Compound; Case; Theory; Remark; Result
*CH3C(O)CHCCH → *CH3CCHCCH + *O on the Al/Ir-terminated IrAl(110) facet; -; RPBE//rev-vdW-DF2; not checked against measurements; reaction energy at infinite separation of the adsorbed species 0.28 eV
non-crystalline SiO2 with 4.1 surface OH groups per square nanometer; "reaction Ru(C6H6)(chd) → Ru(C6H6)* + chd (with further changes of bonds; Ru(C6H6)(chd) = (benzene)(1,3-cyclohexadiene)ruthenium), 1.45 nm² surface unit cell"; r²SCAN+rVV10; "not checked against measurements; one patch of a glass that a learned potential made; the slab has a lower form"; annealed-surface reaction energy, separated reactants to separated products 1.05 eV
non-crystalline Al2O3 with 7.2 surface OH groups per square nanometer; "reaction O-H* + MoO2Cl2 → O-MoO2Cl* + HCl at a full inhibitor layer of aniline (bound by aniline + OH* → C6H6N* + H2O; 4.5 per nm²), less one molecule per cell,, 1.11 nm² surface unit cell"; rev-vdW-DF2//r²SCAN+rVV10; "not checked against measurements; a structure isn't fully relaxed; one patch of a glass that a learned potential made; the slab has a lower form"; reaction energy between isolated reactants and isolated products 0.28 eV
amorphous InGaZnO4 network; reaction In-O + H2O → In-OH + H-O of one molecule with one In-O bond, for one 2.12 Å bond chosen for a low-energy transition state, attacked In bonded to 6 O, leaving O bonded to 1 Zn and 2 In at 116° and 138° to that bond; PBE0-D3(BJ) on r²SCAN+rVV10 geometries; "the same calculation in r2SCAN+rVV10 missed its lab check on reaction energies; a learned potential made the glass; other bonds change too; the search is unsure in glasses with a metal; the attacked bond doesn't fully break"; energy of the product minus that of the free molecule plus the empty glass -0.39 eV
Si(100)-(2×1) with two Cl per dimer, one on each dimer atom; reaction HfCl4 → HfCl3* + Cl* (opening one of the surface's Si-Si bonds), 1.18 nm² surface unit cell; r²SCAN+rVV10; not checked against measurements; reaction energy to the adsorbed products, relative to the separated reactants 1.88 eV
N2H4* → NH2NH* + H* on Rh(111) already carrying 4.0 × 10¹⁴ NH/cm²; 1.01 nm² surface supercell; optB88-vdW//rev-vdW-DF2; not checked against measurements; reaction energy at infinite separation of the adsorbed species -0.08 eV
Pt(111), with a quarter layer of O in fcc hollows (2×2); reaction RuCp2 → C10H9Ru* + H* (dissociative adsorption), surface cell area 1.07 nm²; RPBE//r²SCAN+rVV10; "not checked against measurements; its electronic state is in doubt"; "ΔE_rxn from the separated reactants to the product 0.90 eV; reaction energy relative to the separated reactants, product at the best site found 0.52 eV"
otherwise clean Si(001)-2×1 with one Ga atom in the nearest like top site not bonded to the site; reaction Cl* + H* → HCl(g) (recombinative desorption) at the two atoms of one dimer (Si-Cl and Si-H), surface cell area 2.36 nm²; RPBE//r²SCAN+rVV10; not checked against measurements; reaction energy ΔEr to the isolated products 2.34 eV
amorphous TiO2 with 4.1 OH per nm²; reaction OH* + BuSH → SBu* + H2O (BuSH = butanethiol), 1.46 nm² cell; optB88-vdW//r²SCAN+rVV10; "not checked against measurements; one patch of a glass that a learned potential made"; "reaction energy to the adsorbed products, relative to the separated reactants -0.81 eV; reaction energy between isolated reactants and isolated products -0.14 eV; E_des of the gaseous product 0.67 eV"
(10-10) surface of fluorinated wurtzite-type ZnO, 11.9 F atoms/nm²; ligand transfer F* + CCl4 → Cl* + CFCl3, which hands Cl to a top Zn atom (originally bonded to 4 F and 1 O), surface unit cell of 1.34 nm²; rev-vdW-DF2//r²SCAN+rVV10; "not checked against measurements; the product has a lower form; the surface is metastable, as it has a lower form"; "ΔE (separated reactants → separated products) 0.21 eV; desorption energy of the volatile product 0.47 eV"
elementary step cyclo[CH2CH2CH2CH2CH2CH]* → cyclo[CH2CH2CH2CH2CHCH]* + H* on the Mo(110) surface; -; optB88-vdW//rev-vdW-DF2; not checked against measurements; reaction energy at infinite separation of the adsorbed species -0.62 eV
elementary step CCHCHO* + O* → CCHCO* + OH* on Ir(111); -; r²SCAN+rVV10//rev-vdW-DF2; not checked against measurements; reaction energy at infinite separation of the adsorbed species 0.23 eV
the reaction Si2* → 2 Si* on Al/Sc-terminated Al3Sc(111); -; rev-vdW-DF2; not checked against measurements; reaction energy at infinite separation of the adsorbed species -0.61 eV
clean Si(001) 2×1; reaction P (adatom) + Si (top layer) → P (top layer) + Si (adatom) (an adatom's exchange into the top layer), surface cell area 2.36 nm²; HSE06-D3(BJ)//r²SCAN+rVV10; "not checked against measurements; a bare dimer is flat rather than buckled in some state"; reaction energy to the product, at the best site found -0.34 eV
reaction Al(CH2CHCH2)(N(CH3)2)* → Al(N(CH3)2)* + CH2CHCH2* on Al/Rh-terminated RhAl(110); -; optB88-vdW//rev-vdW-DF2; this method puts whole depositions too far uphill; reaction energy at infinite separation of the adsorbed species -0.06 eV
bond cleavage in CCHCCHC* to yield CCHC* and CHC* on the Si-terminated TiSi(210) slab (bulk cell with b < c < a); -; r²SCAN+rVV10//rev-vdW-DF2; not checked against measurements; reaction energy at infinite separation of the adsorbed species 0.38 eV
the reaction SiHF2* → SiF2* + H* on Si-terminated C54-TiSi2(111); -; RPBE//rev-vdW-DF2; not checked against measurements; reaction energy at infinite separation of the adsorbed species -0.05 eV
reaction HF* → F* + H* on Mo/N-terminated β-Mo2N(001); -; optB88-vdW//rev-vdW-DF2; not checked against measurements; reaction energy at infinite separation of the adsorbed species -1.44 eV
elementary step CH2* + O* → CH* + OH* on Ru(10-15); -; r²SCAN+rVV10//rev-vdW-DF2; not checked against measurements; reaction energy at infinite separation of the adsorbed species -0.22 eV
dissociation of adsorbed CHCC into adsorbed CH and C2 on the Al-terminated Al3Ta(110) surface; -; RPBE//rev-vdW-DF2; not checked against measurements; reaction energy at infinite separation of the adsorbed species 1.46 eV
reaction Al(N(CH3)2)(Me-amd)* → Al(Me-amd)* + N(CH3)2* on Al-terminated RuAl(100); Me-amd: N,N'-dimethylacetamidinate; RPBE//rev-vdW-DF2; this method puts whole depositions too far uphill; reaction energy at infinite separation of the adsorbed species 0.32 eV
F-covered monoclinic HfO2(-111), 18.3 F atoms/nm²; "ligand transfer F* + TiCl4 → Cl* + TiFCl3, which hands Cl to a top Hf atom (originally bonded to 5 F and 3 O; already with 1 Cl in place of as many F), surface unit cell of 1.31 nm²"; HSE06-D3(BJ)//r²SCAN+rVV10; "not checked against measurements; the ligand ends on another atom; the starting surface has a lower form; the surface is metastable, as it has a lower form"; "ΔE (separated reactants → separated products) -0.01 eV; desorption energy of the volatile product 0.34 eV"
a-SiOₓ (x = 1.75, Si40O70 model); reaction Si-O + NH3 → Si-NH2 + H-O of one molecule with one Si-O bond, on average for 3 bonds taken as representative; r²SCAN on r²SCAN+rVV10 geometries; "the same calculation in r2SCAN+rVV10 missed its lab check on reaction energies; the glass is a bond-switching model; at some sites the attacked bond doesn't fully break"; energy of the product minus that of the free molecule plus the empty glass 1.37 eV
the reaction Cu(dmap)2* + O* → Cu(CH3N(CH3)CH2C(CH3)O)(dmap)* + OH* on Cu(111); dmap: 1-dimethylamino-2-propoxide; rev-vdW-DF2; this method puts whole depositions too far uphill; reaction energy at infinite separation of the adsorbed species -0.42 eV
*CH3C(CH)NCCH → *CH3C(C)NCCH + *H on the Co/Si-terminated CoSi(100) facet; -; rev-vdW-DF2; not checked against measurements; reaction energy at infinite separation of the adsorbed species 0.61 eV
the reaction Al(N(CH3)2)(acac)* → Al(acac)* + N(CH3)2* on Al/Co-terminated CoAl(110); acac: acetylacetonate; r²SCAN+rVV10//rev-vdW-DF2; "this method puts whole depositions too far uphill; the slab's lower magnetic state isn't used"; reaction energy at infinite separation of the adsorbed species 0.26 eV
stepped 4H-SiC(000-1) surface with bilayer steps, H-terminated except at the reaction site; "reaction C2H4(g) → C2H4* (addition to dangling bonds; one C atom bonds to each site) at an atom of a step's edge and the lower terrace's nearest (bare Si and bare C), surface cell area 2.62 nm²"; RPBE//r²SCAN+rVV10; not checked against measurements; ΔE_rxn from the separated reactants to the product -2.66 eV
reaction Nb(CH3NCH2)(N(CH3)2)4* → Nb(N(CH3)2)4* + CH3NCH2* on Si-terminated NbSi2(10-12); -; rev-vdW-DF2; this method puts whole depositions too far uphill; reaction energy at infinite separation of the adsorbed species -1.29 eV
amorphous Si3N4 with 4.3 F and 4.3 NH per nm²; "etch step (*N)SiF3 + H2O(g) → *NH + SiF3(OH)(g) (H2O breaking the last Si-N back bond; once the site has reacted with 2 HF), at the Si that starts bonded to F at 1.57, F at 1.57, F at 1.58 and N at 1.68 Å, whose 1.68 Å bond breaks, 1.16 nm² cell"; HSE06-D3(BJ)//r²SCAN+rVV10; "not checked against measurements; its edge-sharing tetrahedra may be unusually reactive; one patch of a glass that a learned potential made; one site of one small amorphous model; the reference surface relaxed to a lower form; the surface is metastable, as it has a lower form"; "ΔE_rxn with reactants and products at infinite separation 0.21 eV; reaction energy from separated reactants to adsorbed products -0.39 eV; desorption energy E_des of the volatile product 0.59 eV"
reaction CCCC* → 2 C2* on Al-terminated θ-CuAl2(001); -; r²SCAN+rVV10//rev-vdW-DF2; not checked against measurements; reaction energy at infinite separation of the adsorbed species 0.17 eV
decomposition of surface-bound WBr2 to surface-bound WBr and bromine adatom on W(110); -; rev-vdW-DF2; this method puts whole depositions too far uphill; reaction energy at infinite separation of the adsorbed species 0.02 eV
amorphous MoO3 with an OH density of 4.1 nm⁻², as a model of native Mo oxide; "reaction [C4H9O3P]H* + MoO2Cl2 → [C4H9O3P]MoO2Cl* + HCl at a full inhibitor layer of butylphosphonic acid (bound by BuPO3H2 + OH* → PC4H10O3* + H2O; 3.4 per nm²), less one molecule per cell,, 1.46 nm² surface unit cell"; ωB97M-V//r²SCAN+rVV10; "not checked against measurements; one patch of a glass that a learned potential made; the reference layer relaxed to a lower form"; reaction energy to the adsorbed products, relative to the separated reactants -0.71 eV